compound & symmetry & theory & phosphorus K-edge XANES linear dichroic signal [Mb] & BSE core-exciton binding energy of the first P K-edge peak [eV] \\
\hline
trifluorophosphine & R3m, No. 160 & BSE on r²SCAN & 0.61 & 7.6 \\